Simulation summary

We ran DFT-PBEsol on neutral V<sub>Bi</sub> in SrGaBi (#62) (24-atom supercell) and found that its density of states within about 0.4 eV of the Fermi level is 0.286 states/eV per atom.